Calculated properties

FeCo4Pt5(110) [Pmmm], d_slab = 8.6 Å; r²SCAN; density of states within about 0.2 eV of the Fermi level 0.706 states/eV per atom; spin polarisation near the Fermi level -51.45 %; largest spin moment on one atom 3.479 μB
La2FePdO6 [R-3]; PBEsol (remark: not the ground state); density of states within about 0.2 eV of the Fermi level 0.344 states/eV per atom; spin polarisation near the Fermi level -28.94 %; shear modulus (Hill average) 19.20 GPa; Young's modulus (Hill average) 55.17 GPa; elastic constant C11 225.0 GPa; elastic constant C12 151.6 GPa
PuPt2Si2 [P4/nmm]; r²SCAN (remark: not the ground state); density of states within about 0.2 eV of the Fermi level 0.700 states/eV per atom; spin polarisation near the Fermi level 32.17 %; largest spin moment on one atom 5.021 μB
Zr2MoGe2(100) [P4/mbm], d_slab = 10.2 Å; LDA; density of states within about 0.2 eV of the Fermi level 0.857 states/eV per atom